Ba3WInP4 [C2/c] | r2SCAN | calculated density: 5.19 g cm⁻³ | decomposition energy (negative if stable): 71 meV atom⁻¹ | cohesion energy: 4.26 eV atom⁻¹ | density of states at the Fermi level: 0.15 per eV per atom
CoScVS4 [I-42d] | r2SCAN+rVV10 | calculated density: 3.61 g cm⁻³ | decomposition energy (negative if stable): 49 meV atom⁻¹ | cohesion energy: 5.12 eV atom⁻¹